Computed values

[DFT (r2SCAN)] In8Sn3Bi2 in C2/m: bismuth electric field gradient (V_zz) = 10.9 ×10²¹ V/m², EFG asymmetry parameter η at the Bi site = 0.65, Bi NQCC (absolute value) = 111 MHz, maximum bismuth nuclear quadrupole resonance (NQR) frequency = 17.8 MHz
[hybrid DFT (HSE06)] C14H13NOS in P21: computed E_g (direct) = 4.36 eV, computed energy gap including spin-orbit interaction = 4.25 eV